DFT results

1. Cu₆SiO₈ (F4̄3m): HSE06 net spin moment 0.40 μB/atom
2. NiAgBi₂ (P3̄m1): HSEsol computed band gap 0.00 eV
3. GeZr₃C₃Sn (Pmm2): HSE06 N(E) within ~0.2 eV of E_F 0.324 states/eV per atom
4. MgTiGa₂ (P4/mmm): HSE06 (remark: without LO-TO splitting) highest Γ-point phonon frequency 328 cm^-1